Computed values

second intermediate in the aqueous cleavage of the Ti-N bond of TiF3-NHTi(OH)3 (a cluster model of the oxidised surface of a nitride of Ti) by H2O2 (keeping its O-O bond), 3 further explicit waters, etchant at 1 mol/L, a path on which the metal first binds the new group; at this point: with the bond whole and a new group other than water on the metal | ωB97M-V/SMD//B3LYP-D4 | Ti-N Wiberg bond order (bond to the leaving group) 0.47 | intrinsic atomic orbital charge on the central Ti 1.60 e | intrinsic atomic orbital charge on the leaving N -0.95 e